DFT results

## francium lanthanum oxide (FrLaO₂) (space group P6₃/mmc), at the lattice parameters of FrYO₂
HSE06 results
computed minimum vertical band gap: 4.071 eV